Computed values

hydrogen ingress at the (111) face of platinum (the most weakly bound atom of an adsorbed layer of 14.8 H atoms/nm² (7 per cell), with the others left on the surface, from its most stable site up to 2.15 Å deep to that 2.15 to 4.3 Å deep, no tunneling) was studied in BEEF-vdW + harmonic transition-state theory on rescaled rev-vdW-DF2 geometries and vibrations (remark: not checked against measurements), where its log₁₀ rate constant (s⁻¹) at 200 °C equals 10.7, its log₁₀ rate constant (s⁻¹) at 300 °C equals 11.1 and its log₁₀ rate constant (s⁻¹) at 400 °C equals 11.4.
Within transition-state theory on CCSD(T)//PBE0-D3(BJ) with Lindemann falloff, the gas-phase reaction Al(dmap)I2 → Al(CH3)I2 + CH3N(CH3)CH2CHO (dmap: 1-dimethylamino-2-propoxide) (remark: the same calculation in ωB97M-V missed its lab check on main-group rates; the saddle lies below the separated products) is found to have a log10 of the rate coefficient in s⁻¹ at 300 °C with N₂ as bath gas at 100 Pa of -13.4.
Within transition-state theory on r2SCAN+rVV10, the reaction B-N + H2 → B-H + H-N of one molecule with one B-N bond in amorphous sp²-bonded BN (at one 1.46 Å bond picked as typical, with the attacked B bonded to 3 N, and the leaving N to 3 B at angles of 119° and 129° to the bond) (remark: not checked against measurements; the glass is a bond-switching model; may be several orders of magnitude too high; the attacked bond doesn't fully break; no tunnelling or back reaction) is found to have a base-10 logarithm of the unimolecular rate constant in s⁻¹ for reaction of the pre-reactive complex at 25 °C of -25.8 and a lg r at 25 °C (reaction frequency r per bond in s⁻¹, gas uptake equilibrated at 1 bar) of -26.9.
Within transition-state theory on r2SCAN+rVV10, the reaction Si-O + NH3 → Si-NH2 + H-O of one molecule with one Si-O bond in amorphous Al2SiO5 (at one 1.57 Å bond picked as typical, with the attacked Si bonded to 4 O, and the leaving O to 1 Si and 1 Al at an angle of 162° to the bond) (remark: not checked against measurements; a learned potential made the glass; other bonds change too; the search is unsure in glasses with a metal; includes the molecule's move from another atom, where it may react more easily; the attacked bond doesn't fully break; no tunnelling or back reaction) is found to have a base-10 logarithm of the unimolecular rate constant in s⁻¹ for reaction of the pre-reactive complex at 400 °C of -15.1 and a base-10 logarithm of the unimolecular rate constant in s⁻¹ for reaction of the pre-reactive complex at 900 °C of -3.2.